- ZrN gate on 2.3-nm-thick HfO2 and 0.7-nm-thick SiO2 with 3 oxygen-plane and 4 contact-plane vacancies, a capping plane containing 2 Al and 1 Zr, and a second plane containing 2 O: DFT-PBEsol W_sep 6.53 J m-2
- TiC/HfO2 (1.8 nm)/SiO2 (0.4 nm) gate stack with 1 Al in the cap plane, 2 N in the oxygen plane and 4 Al in the contact plane: DFT-PBEsol W_sep 6.25 J m-2
- CoSi2–Si junction (type B, doping density N = 3 × 10²⁰ cm⁻³): DFT-PBE W_sep 2.79 J m-2
- Y3Si5/Si junction with Sc-first stacking and 1/3 of plane 1 occupied by In at a doping level of 2.5 × 10²⁰/cm³: DFT-PBEsol W_sep 2.80 J m-2
- TiN/HfO2 (1.8 nm)/SiO2 (0.7 nm) stack with 1 Ga in the cap plane, 3 vacancies in the oxygen plane and 4 vacancies in the contact plane: DFT-PBEsol W_sep 9.44 J m-2
- MoC gate electrode on 2.9-nm-thick HfO2 and 0.4-nm-thick SiO2 with a capping plane containing 1 Al and a contact plane containing 2 Pt: PBEsol rigid separation W_sep 3.27 J m-2
- B-type NiSi2 on Si with Pt first and 1/3 Al in layer 2 at a doping concentration of 3 × 10²⁰ cm⁻³: DFT-PBE W_sep 1.92 J m-2
- Ru Σ7(21-30) with B and Hf: PBE W_sep 4.93 J m-2, GB segregation energy -1.85 eV per solute, embrittling energy 0.034 eV per solute